Calculated properties

Calculations on a Mo atom (in Cl2MoO2; bonded to 2 O and 2 Cl, and to 2 F of the surface) of reacted MoO2Cl2 (turned into Cl2FMoO2 (with F from the slab, on F and Ti)) on F-covered anatase TiO$_2$(101) surface with 5.2 nm⁻² terminal and 5.2 nm⁻² bridging F (coverage = 0.86/nm2) with HSE06 ΔSCF on r²SCAN+rVV10 geometries (remark: not checked against measurements; other products may be lower; less sure, as electrons probably drifted into a level that the hole pulls down; less sure for a transition metal in a compound) yield a core-level Mo 3d5/2 binding-energy shift (relative to Mo bonded to 2 O and 2 Cl in gaseous MoO2Cl2) of 0.59 eV.

Calculations on the reaction of Si(SiH$_3$)$_2$F-SiH$_3$ (a silicon cluster model) with H$_3$O⁺ in water that hydrolyzes the Si–Si bond (3 added explicit waters, c(etchant) = 1 mol/L, along the associative path) with ωB97M-V/SMD//B3LYP-D4 (remark: this method missed its lab check; no saddle was found, so a constrained structure stands in for it; probably too high, as the hydronium must stay beside the bond) yield an electronic energy of the first transition state relative to the separated reactants (Si-O forms) of 41.1 kJ/mol.

Calculations on Na replacing Al in monoclinic Al$_7$BN$_8$ (space group Cm) (ordered alloy, Wyckoff position 4b, coordinated by 4 N at an average distance of 1.90 Å) with DD-RSH-CAM (remark: a lower state may be missing) yield a transition level above valence band (-1/-2) of 2.48 eV and a transition level below conduction band (-1/-2) of 3.41 eV.

Calculations on the reaction IrCp(CO)2* → Ir(cyclo[CCHCHCHCH])(CO)2* + H* on Ir(111) precovered with 1.9 (Cp) per nm² (1.61 nm² cell) with optB88-vdW//rev-vdW-DF2 (remark: the same calculation in rev-vdW-DF2 missed its lab check on clean surfaces' barriers; the layer has a lower arrangement that the search missed) yield an energy of the transition state relative to the gas-phase reactant of -2.32 eV and an energy of the transition state less that on the clean surface, both relative to the gas of 0.33 eV.

With r²SCAN+rVV10 on r²SCAN geometries, we obtain for an Ru atom dissolved interstitially in amorphous Sc$_2$O$_3$ (net charge -1, Fermi energy at midgap, cell average over ground-state sites) (remark: not checked against measurements; a learned potential made the glass) a solution energy (against bulk Ru) of 4.56 eV and a solution energy (against a free Ru atom) of -2.11 eV.

With r²SCAN+rVV10//rev-vdW-DF2, we obtain for Si$_2$H$_6$* → SiH$_3$SiH$_2$* + H* on Mo(110) precovered with 6.2 I/nm² (surface cell area 1.12 nm²) (remark: the same calculation in rev-vdW-DF2 missed its lab check on clean surfaces' barriers; any barrier to entering the layer is left out; the saddle is mainly another motion than the bond's breaking; a reactant or product has no intact minimum) an energy of the transition state relative to the gas-phase reactant of -0.25 eV.

Calculations on S on Si's site next to Sb on Si's site in diamond cubic Si (space group Fd-3m) (charge +1, C3v symmetry, atom: the defect's S, with 3 Si as neighbours) with r²SCAN yield a single-atom (Einstein) wavenumber (stiffest axis, with all other atoms held) of 306 cm-1, a single-atom (Einstein) wavenumber (middle axis, with all other atoms held) of 304 cm-1, a single-atom (Einstein) wavenumber (softest axis, with all other atoms held) of 166 cm-1 and a single-atom (Einstein) wavenumber (stiffest axis, with all other atoms held, 64-site cell, one k-point) of 310 cm-1.

Calculations on the complex formed by Ge replacing Y and an O interstitial in bixbyite Y$_2$O$_3$ (charge +2, C1 symmetry, local vibrational mode: the only one found about its light atoms, mainly a stretch of O-O) with r²SCAN yield a share of the mode's kinetic energy (on an O 1.43 Å from the defect's O) of 0.49, a share of the mode's kinetic energy (on the defect's O) of 0.48 and an angle of the motion from a ⟨110⟩ direction (for the defect's O) of 11 degrees.

Calculations on Os replacing Sn in rutile SnO$_2$ (charge +3, spin 1/2, about D2h symmetry, nucleus: O with 1 Os at 1.89 Å and 2 Sn at 2.18 to 2.23 Å, 1.89 Å from the atom with the most spin, mean of 4 alike) with HSE06 yield a principal ¹⁷O hyperfine value (smallest in size) of 4.34 MHz, a principal ¹⁷O hyperfine value (middle in size) of 6.98 MHz, a principal ¹⁷O hyperfine value (largest in size) of -23.5 MHz and a core-polarization part of the isotropic ¹⁷O hyperfine coupling of 5.19 MHz.

Calculations on an Ag interstitial in 4H-SiC (space group P6$_3$mc) (4H polytype, charge 0, spin 1/2, about Cs symmetry, nucleus: C with 4 Si at 1.87 to 1.96 Å and 1 Ag at 2.30 Å, 1.96 Å from the atom with the most spin, mean of 2 alike) with HSE06 (remark: this charge is never the stable one) yield an isotropic ¹³C hyperfine coupling a of 26.5 MHz, an axial ¹³C hyperfine coupling b (A∥ = a + 2b) of 3.59 MHz, a net spin on the atom (in its Voronoi cell) of 0.039 electrons, a net s spin on the atom (in its PAW sphere) of 0.004 electrons and a net p spin on the atom (in its PAW sphere) of 0.015 electrons.

With r²SCAN on HSE06 geometries, we obtain for Mg on C's site next to Si on C's site in C (space group Fd-3m) (charge -1, spin 1/2, about Cs symmetry, nucleus: Mg with 9 C at 1.80 to 2.22 Å and 1 Si at 2.22 Å, part of the defect, 1.8 Å from the atom with the most spin) a quadrupole coupling eQVzz/h of ²⁵Mg of -16.9 MHz and a net spin on the atom (in its Voronoi cell) of 0.022 electrons.

With r²SCAN, we obtain for a Ga atom (with a share of the trapped electrons; neighbours O at 1.85, 1.85 and 1.90 Å; nearest metal Zn at 2.53 Å; 2.56 Å from the defect) at interstitial H (charge -1; as a hydroxyl; nearest metals Zn at 2.3 Å, Zn at 2.4 Å, Zn at 2.6 Å, Ga at 2.6 Å and Zn at 2.6 Å) in amorphous Ga-Zn mixed oxide with a molar Ga-to-Zn ratio of 1:5 (remark: not checked against measurements; a learned potential made the glass; metals trap two of the electrons, and in HSE06 such forms are almost never as stable as charge +1; includes a lasting rearrangement of the glass; without the cell's charged background, about 0.2 eV higher per unit of positive charge; with the core hole its sign may differ) an initial-state Ga 1s binding-energy shift (relative to its element's mean in the defect-free film) of 0.23 eV and an initial-state Ga 1s binding-energy shift (relative to the same atom without the defect) of 0.40 eV.

With HSE06, we obtain for O-deficient site (V_O) with added H close to the a-HfO$_2$/a-SiO$_2$ interface (depth in a-HfO$_2$ = 2.0 Å, relative to interface 1) (remark: one site in one model) a net spin moment (charge state -1) of 0.00 μB, a length of the H atom's shortest bond, to Hf (charge state -1) of 1.815 Å and an intrinsic atomic orbital (IAO) charge of the H atom (charge state -1) of -0.21 e.

Calculations on a Ta interstitial in alpha-Al$_2$O$_3$ (total spin moment of 0 μB in the +3 charge state and 1 μB in the +2 charge state, with a metastable structure in the +2 charge state) with DD-r²SCAN (remark: one charge is never the lowest (negative U); it has rearranged away from the named sites; such barriers missed their lab check, and real ones can be far lower) yield a Marcus capture barrier (electron capture at charge +3) of 1.33 eV.

Calculations on cubic Fe (space group Im$\bar{3}$m) (pure shear stress on the (110) plane in the [001] direction) with RPBE (remark: not checked against measurements; functionals differ widely for this metal; in PBEsol an instability sets in before the peak) yield an engineering shear strain at the peak stress of 28 %.

With LAK on r²SCAN geometries, we obtain for the O atom (of those within 4 Å) whose 1s level changes most at an O vacancy holding one H (charge -1; with two electrons trapped on metals) in amorphous In-Ga mixed oxide with a molar In-to-Ga ratio of 3:1 (remark: such values missed their lab check; a learned potential made the glass; most sites may ionize in a larger cell; some sites aren't minima in HSE06; some sites include a lasting rearrangement of the glass; most sites are probably less stable than at charge +1) a size of the quadrupole coupling C_Q of ¹⁷O (mean over 18 sites) of 3.50 MHz, a size of the quadrupole coupling C_Q of ¹⁷O (lowest of 18 sites) of 1.59 MHz, a size of the quadrupole coupling C_Q of ¹⁷O (highest of 18 sites) of 5.73 MHz, a scatter (1σ) of the size of the quadrupole coupling C_Q of ¹⁷O (over 18 sites) of 1.32 MHz, a size of the quadrupole coupling C_Q of ¹⁷O (mean over the 5 sites where it's bonded to 2 In and 1 Ga) of 4.44 MHz and a size of the quadrupole coupling C_Q of ¹⁷O (mean over the 7 sites where it's bonded to 3 In) of 3.81 MHz.

With r²SCAN-D4/SMD//B3LYP-D4, we obtain for Si–Si bond cleavage in the silicon cluster model SiH(SiH$_3$)(OH)-SiH$_3$ by OH⁻ in the presence of N(CH$_3$)$_4$⁺ in aqueous solution (3 additional explicit water molecules, 1 M preassociated etchant, associative pathway) (remark: this method missed its lab check) a Gibbs energy of the reactant complex relative to the separated reactants (25 °C) of -23.4 kJ/mol, a Gibbs energy of the first transition state relative to the separated reactants (Si-O forms and H transfer, 25 °C) of 32.0 kJ/mol, a Gibbs energy of the first intermediate relative to the separated reactants (adduct, 25 °C) of 13.0 kJ/mol, a Gibbs energy of the second transition state relative to the separated reactants (Si-Si breaks, 25 °C) of 16.0 kJ/mol, a Gibbs energy of the second intermediate relative to the separated reactants (with the bond broken and a new group on the center, 25 °C) of -10.8 kJ/mol and a Gibbs energy of the third transition state relative to the separated reactants (H transfer, 25 °C) of -18.6 kJ/mol.

Calculations on the complex formed by a N vacancy defect and a H interstitial in beta-Si$_3$N$_4$ (N site type: 3 × Si at mean 1.73 Å, spin polarization 0 μB at q = +2 and 1 μB at q = +1) with DD-r²SCAN + one-dimensional multiphonon theory with HSE06 coupling (remark: one charge is never the lowest (negative U); other routes probably dominate; depends on where the coupling is taken; such values missed their lab check badly, and real capture can be far faster) yield a direct multiphonon capture cross-section at 300 K (hole capture at charge +1) of 5.9e-23 cm².

Calculations on the complex formed by Li replacing Ga and Mg replacing Ga in α-GaN (overall spin moment 2 μB when the defect charge is -1, 1 μB when it is -2) with HSE06 (remark: the pair isn't bound at some charges; such values missed their lab check) yield an effective phonon energy (charge -1, along the -1/-2 configuration coordinate) of 35 meV, a relaxation energy (charge -2, from the geometry of charge -1) of 0.75 eV, a Huang Rhys factor (charge -2, from the geometry of charge -1) of 16, an effective phonon energy (charge -2, along the -1/-2 configuration coordinate) of 42 meV and an emission width at 0 K (electron capture at charge -1) of 0.45 eV.

Calculations on the complex formed by Be replacing B and C replacing N in h-BN (space group P6$_3$/mmc) (at the measured lattice, charge +1, spin 1/2, about Cs symmetry, nucleus: N with 3 B at 1.44 to 1.45 Å, 2.48 Å from the atom with the most spin, mean of 2 alike) with r²SCAN on HSE06 geometries (remark: in a test radical the isotropic part was over 25% off the all-electron value) yield an isotropic ¹⁴N hyperfine coupling a of 4.06 MHz and an axial ¹⁴N hyperfine coupling b (A∥ = a + 2b) of 1.63 MHz.

With a mean-field microkinetic model on RPBE//rev-vdW-DF2 (worse than guessing on published processes), we obtain for thermal ALD of CuAl2 on Al/Cu-terminated θ-CuAl2(101) from Cu(P(CH3)3)Cp, then Al(C2H5)3 (doses: 10 Pa for 2 s then 100 Pa for 10 s, with 5 s purges) (remark: this model missed its lab check; the precursor already loosens a ligand as it lands; the model has no sink for the precursor's carbon, so any that stays limits growth; saturation is unsure, as dense layers rebuild the surface; no growth of CuAl2, with solid C favoured; that may be false, as this functional puts deposition too far uphill) a net Al growth per cycle (100 °C) of 0.00 atoms/nm² and a net Cu growth per cycle (100 °C) of 0.019 atoms/nm².

With PBEsol on r²SCAN geometries, we obtain for interstitial Sb in TiC (space group Fm-3m) (remark: not checked against measurements; it pushes an atom of C off its site) a solution energy (against bulk Sb) of 9.05 eV.

Calculations on In migration by the vacancy mechanism in PtAl2 (space group Fm-3m) (on Al's site, paired with a vacancy of Al) with RPBE on r²SCAN geometries (remark: the same calculation in r2SCAN missed its lab check) yield an activation energy of diffusion at a fixed vacancy concentration of 0.69 eV.

With LAK on r²SCAN geometries, we obtain for GaAlAs2 (P-4m2) with Si on 12.5% of the Al sites (1.4×10²¹ cm⁻³) (ordered alloy, periodic array of neutral dopants, at the undoped r2SCAN lattice, no spin-orbit coupling) (remark: the same calculation in HSE06 missed its lab check; the sampled k-points may miss some valleys) a rise of the absorption edge (undoped host with as many electrons in jellium) of 0.366 eV, an optical effective mass (undoped host with as many electrons in jellium) of 0.386 m_e and a unscreened plasma energy (undoped host with as many electrons in jellium) of 2.21 eV.